Simulation summary

formula, system, functional, remark, ¹⁷O a_iso [MHz], principal ¹⁷O hyperfine coupling constant of smallest magnitude [MHz], intermediate-magnitude ¹⁷O A-tensor principal component [MHz], principal value of A(¹⁷O) with the largest magnitude [MHz]
amorphous phase of InGaZnO4 (270 K/ps quench), "O atom (neighbours Ga at 1.90 Å (which has 5 O), Ga at 2.00 Å (5 O), In at 2.16 Å (4 O); 3.54 Å from the defect) at an O vacancy with one H 3.7 Å away (charge 0; as H on metal; the missing O was bonded to 2 In and 1 Ga; the metals nearest to the vacant site are In at 2.0 Å, Zn at 2.2 Å, Zn at 2.6 Å, Zn at 2.7 Å and Ga at 2.9 Å)", r2SCAN meta-GGA, not checked against measurements; a learned potential made the glass; it may ionize in a larger cell, -65.3, -54.4, -54.8, -86.6